Simulation summary

At the r²SCAN molecular dynamics level, one impact of a neutral 25 eV Ar atom on Si(111)–OH (normal incidence, aimed 0.1 Å from the highest Si atom, on a line passing 0.70 Å from H 2.1 Å above the top and 0.18 Å from O 1.7 Å above the top, slab at 0 K) (remark: one trajectory, not a mean) shows an E_kin of the remaining atoms at the final time step (349 fs) of 4.02 eV, an increase in potential energy at the end of the 349 fs run of 11.49 eV and an E_diss (damping into the surrounding solid, end of the 349 fs run) of 9.41 eV. At the rev-vdW-DF2 level, one Cs atom on suspended single-layer 1H-NbS₂ with two vertically aligned S vacancies, one per face (at the transition state for crossing the sheet) shows a distortion energy of the sheet of 3.01 eV. According to r²SCAN+rVV10, the band of the O-H stretch of weakly hydrogen-bonded OH bonded to Si (the lower in wavenumber of 2 such; one mode per cell) at the reacting site before the step O-H* + GaMe3 → O-GaMe2* + CH4 on low-cristobalite SiO₂(101) (single-silanol coverage: 4.9 nm⁻²) (slab model with a cell area of 1.6 nm²) (remark: such values missed their lab check in r2SCAN+rVV10) has a harmonic vibrational frequency of 3697 1/cm and a harmonic freq. (deuterated, H → D) of 2693 1/cm. According to HSE06 hybrid DFT, silicon incorporated on the yttrium sublattice in bixbyite Y₂O₃ (charge 0, spin 1/2, on the Y site with 6 O at a mean 2.28 Å, about C1 symmetry, nucleus: O with 4 Y at 2.21 to 2.30 Å, 4.17 Å from the atom with the most spin) (remark: this charge is never the stable one; the sign means little, as η is near 1) has a ¹⁷O CQ of 0.80 MHz and an EFG asymmetry parameter η of 0.92.